Computed values

formula & space group & system & theory & remark & electron affinity [eV] & experimental value \\
\hline
rosiaite-type PbSb$_{2}$O$_{6}$ & - & (11-20) face, 8.1 Å slab & r²SCAN & - & 4.87 & - \\
SiO$_{2}$ & No. 9 & (010) face, 13.1 Å slab & rVV10 & - & 5.06 & SiO2 (phase not stated): electron affinity 0.9 eV \\
CdSnTe$_{2}$ & No. 166 & (11-20) face, 4.4 Å slab & LDA & - & 4.38 & - \\
wurtzite AlN & P63mc & (11-20) surface, 7.8 Å film & GGA-PBEsol & - & 3.03 & AlN (P63mc): electron affinity 1.9 eV \\
ordered Mg$_{0.5}$Zn$_{0.5}$O & No. 166 & (11-20) face, 6.1 Å slab & GGA-PBE & - & 3.91 & - \\
delta-GaSe & P63mc & sheet, 4 layers & PBE0@PBE & - & 3.50 & GaSe (phase not stated): electron affinity 3.35 eV \\
SnPb3O4 & I4mm & sheet, 2 layers & HSE03 & doubtful & 3.10 & - \\
ordered Mg$_{0.2}$Cd$_{0.4}$Zn$_{0.4}$Te & No. 44 & (010) face, 6.7 Å slab & GGA-PBEsol & - & 3.69 & - \\